Computed values

V₅Ga₂C₃ (vanadium gallium carbide) (space group R-3m, No. 166), neutral vanadium vacancy (Vac_V) (site 3 of 3), 40 atoms per supercell
functional: BEEF-vdW
density of states within about 0.4 eV of the Fermi level: 0.501 states/eV per atom

HfZrMoN₃ (hafnium zirconium molybdenum nitride) (space group P-6m2, No. 187), tantalum-for-zirconium substitution (TaZr) (site 1 of 2), 1 out of 8
functional: HSEsol
density of states within about 0.4 eV of the Fermi level: 0.392 states/eV per atom

Zr₃Ta₅C₈ (zirconium tantalum carbide) (space group C2/m, No. 12), neutral tantalum on the zirconium site (TaZr) (site 2 of 2), 48 atoms per supercell
functional: DFT (r2SCAN)
density of states within about 0.4 eV of the Fermi level: 0.268 states/eV per atom

MoRu2Co (space group Pmm2)
functional: hybrid DFT (HSE06)
density of states within about 0.4 eV of the Fermi level: 0.552 states/eV per atom

YRuAl₁₁ intermetallic (space group P-1, No. 2), neutral aluminum vacancy (VAl) (next to 10 Al), 26 atoms per supercell
functional: hybrid DFT (HSE06)
density of states within about 0.4 eV of the Fermi level: 0.306 states/eV per atom

Ca₄HfNb₃N₈ (calcium hafnium niobium nitride) (space group R-3m, No. 166), oxygen-for-nitrogen substitution (ON) (next to 3 Ca and 3 Nb), x_O = 12.5%
functional: DFT (LDA)
density of states within about 0.4 eV of the Fermi level: 0.335 states/eV per atom

InHf2Zr3N4 (space group C2/m)
functional: BEEF-vdW
density of states within about 0.4 eV of the Fermi level: 0.529 states/eV per atom
energy of mixing from InHf5N4 and InZr5N4 in the C2/m structure: -6.308 meV/atom

RhNiZn₂ intermetallic (space group Fm-3m, No. 225), neutral rhodium vacancy (VRh), 32 atoms per supercell
functional: DFT-PBEsol
density of states within about 0.4 eV of the Fermi level: 0.390 states/eV per atom

RhCo₂Al₄ intermetallic (space group R-3m, No. 166), neutral cobalt vacancy (VCo), 28 atoms per supercell
functional: r2SCAN+rVV10
density of states within about 0.4 eV of the Fermi level: 0.472 states/eV per atom

Ni₃Cu₃S₈ (nickel copper sulfide) (space group R-3m, No. 166), neutral interstitial nickel (Niᵢ), 28 atoms per supercell
functional: r2SCAN+rVV10
density of states within about 0.4 eV of the Fermi level: 0.638 states/eV per atom

Nb2CN (space group P3m1)
functional: hybrid DFT (HSE06)
density of states within about 0.4 eV of the Fermi level: 0.299 states/eV per atom

VPd9Sn2 (space group P4/mmm), In substituting for Sn, 1 in 4
functional: r2SCAN+D3(BJ)-ATM
density of states within about 0.4 eV of the Fermi level: 0.514 states/eV per atom
spin polarisation near the Fermi level: 29.18 %
largest spin moment on one atom: 1.561 μB

CrRhPt4 (space group Cm)
functional: DFT-PBEsol
density of states within about 0.4 eV of the Fermi level: 1.355 states/eV per atom
spin polarisation near the Fermi level: 21.80 %
largest spin moment on one atom: 1.307 μB

RhNbSe₂Te₂ (space group Pm, No. 6), antimony-for-selenium substitution (SbSe) (next to 2 Nb and 1 Rh), 1 out of 8
functional: rev-vdW-DF2
density of states within about 0.4 eV of the Fermi level: 0.308 states/eV per atom

Zr₅Ge₂Sb (space group Fmmm, No. 69), neutral zirconium on the germanium site (ZrGe), 32 atoms per supercell
functional: DFT (LDA)
density of states within about 0.4 eV of the Fermi level: 0.820 states/eV per atom

fluorite-type CoSi₂ (space group Fm-3m, No. 225), iridium-for-silicon substitution (IrSi), 1 out of 32
functional: vdW-DF3-opt1
density of states within about 0.4 eV of the Fermi level: 0.368 states/eV per atom